First-principles data

## bare Rh(111), C atom (bonded to H and 2 C, and to Rh of the surface; one of 3 alike) of intact adsorbed Pt(MeCp)Me3, coverage 1.01 per nm²
PBEsol ΔSCF on r²SCAN+rVV10 geometries results
remark: its lab check passed, but had no case like this; partly dissociated, with a bond stretched by over 18%
C 1s BE (vs. E$_{F}$, one-point calibration to experiment): 283.88 eV

## Zn-site-doped InGaZnO$_{4}$ (R3m, Ge/(Ge + Zn) = 4 at.%, N_Ge = 4.9×10²⁰ cm⁻³), ordered uncharged dopants in a crystal with separate gallium and zinc layers, r2SCAN-optimized lattice of the undoped material, spin-orbit effects ignored
r2SCAN results
remark: not checked against measurements
ε$_{F}$ − ε$_{c}$: 1.137 eV

## alpha-alumina [R-3c], Y dopant on an Al site paired with a Hf dopant on an Al site, charge 0, spin 1/2, about C3 symmetry, nucleus: O with 2 Al at 1.83 to 1.85 Å, 1 Hf at 2.14 Å and 1 Y at 2.28 Å, 2.14 Å from the atom with the most spin, mean of 3 alike
r²SCAN on HSE06 geometries results
nuclear quadrupole coupling constant of ¹⁷O: -3.26 MHz
net unpaired spin inside the atomic Voronoi polyhedron: 0.048 electrons

## otherwise unpassivated AlSb(110) surface, reaction C2H5* + H* → C2H6(g) (recombinative desorption) at two top atoms that face each other across a trough (Al-C2H5 and Sb-H), 1.61 nm² supercell
r²SCAN+rVV10 results
TS distance between the C and H atoms that become bonded: 1.57 Å
TS bond length of the Al–C bond that is cleaved: 2.12 Å
TS bond length of the Sb–H bond that is cleaved: 1.98 Å
lower bound on ν$_{imag}$ at the transition state: 1111 cm⁻¹

## gas-phase ligand exchange Ni(CH2CHCH2)Cp + SiH2I2 → NiCpI + SiH2ICH2CHCH2
transition-state theory with Eckart tunneling on ωB97M-V//ωB97X-D3(BJ) results
remark: not checked against measurements; needs a change of spin, so may be far slower; another path, which needs no crossing of spins, may set the rate
log_10 P$_{r}$ (reaction probability per collision, triplet path, HPL, 100 °C): -16.2
log_10 P$_{r}$ (reaction probability per collision, triplet path, HPL, 200 °C): -13.9
log_10 P$_{r}$ (reaction probability per collision, triplet path, HPL, 300 °C): -12.3
log_10 P$_{r}$ (reaction probability per collision, triplet path, HPL, 400 °C): -11.2

## HfO2/SiO2 on Si0.75Ge0.25(001) strained to Si, O vacancy with added 2 F (charge 0; 0.2 Å into the Si0.75Ge0.25 from the Si0.75Ge0.25/SiO2 interface at the channel's upper face; nearest its centre are Si at 1.0 Å, F at 1.4 Å and O at 1.7 Å) in a stack
PBEsol on HSE06 geometries results
remark: atoms' shifts narrowly missed their lab check; one small model of the interface; the alloy is an ordered stand-in
initial-state Ge 2p binding energy shift due to the defect, for a single atom 3.7 Å from the defect centre: 0.04 eV
initial-state O 1s binding energy shift due to the defect, for a single atom 3.8 Å from the defect centre: 0.21 eV
initial-state Si 2p binding energy shift due to the defect, for a single atom 4.0 Å from the defect centre: 0.10 eV
initial-state Si 2p binding energy shift due to the defect, for a single atom 4.1 Å from the defect centre: 0.09 eV
initial-state O 1s binding energy shift due to the defect, for a single atom 4.3 Å from the defect centre: 0.00 eV
initial-state Si 2p binding energy shift due to the defect, for a single atom 4.3 Å from the defect centre: -0.04 eV

## O vacancy near the interface of a ZrO$_{2}$ and SiO$_{2}$ bilayer on Si(001), ZrO$_{2}$ outermost, d = 3.7 Å on the amorphous ZrO$_{2}$ side of interface 3 (second SiO$_{2}$/ZrO$_{2}$ interface), coordinated by 3 Zr
r2SCAN results
remark: one site in one model; a metastable level in HSE06; the same calculation in HSE06 missed its lab check
(+1/0) charge transition level above the Si VBM: 0.35 eV

## WF6 adsorbed on Si-terminated tetragonal WSi2(112) precovered with 14.5 Si per nm², 1.24 nm² cell
r²SCAN+rVV10//rev-vdW-DF2 results
remark: the same calculation in rev-vdW-DF2 missed its lab check on clean surfaces; an adsorbed state may be short-lived; the search may have missed a lower arrangement of the layer
energy of adsorption (negative = exothermic): -0.44 eV